PBEsol on HSE06 geometries run on m-ZrO2, nearest-neighbor Ga_{Zr}–N_{O} pair, charge -1, spin 1/2, on the O site with 3 Zr at a mean 2.09 Å, about C1 symmetry, nucleus: Zr with 6 O at 2.04 to 2.27 Å and 1 N at 2.20 Å, 2.2 Å from the atom with the most spin (remark: this charge is never the stable one) finished: quadrupolar coupling constant of ⁹¹Zr = -21.0 MHz, spin density integrated over the atom's Voronoi cell = 0.001 electrons
DD-PBE0 on HSE06 geometries run on HfZrO4 in Pc, nearest-neighbor Y_{Zr}–H_{i} pair, polar orthorhombic phase, Hf and Zr in alternate (001) planes, charge +1, spin 1/2, about C1 symmetry, nucleus: Zr with 7 O at 2.07 to 2.20 Å and 1 H at 2.43 Å, 3.2 Å from the atom with the most spin (remark: a lower, rearranged state exists) finished: quadrupolar coupling constant of ⁹¹Zr = 11.4 MHz, spin density integrated over the atom's Voronoi cell = -0.005 electrons